Computed values

crystal  symmetry  theory  remark  enthalpy of formation [eV atom⁻¹]
Zr4PdZn  Cmmm  r²SCAN+SOC  -  -0.35
PbMn3  P6_3/mmc  r2SCAN  -  0.14
Mn3CoFe2  P2/m  r2SCAN  not the ground state; doubtful  0.53
Al3B2P3Sb2  R3m  r²SCAN+SOC  doubtful: it includes the strain energy of another functional's geometry  -0.11